According to EDIP (force field), open-framework silicon (Si24) has a ΔE relative to I4̄3m of -4.75 meV atom⁻¹.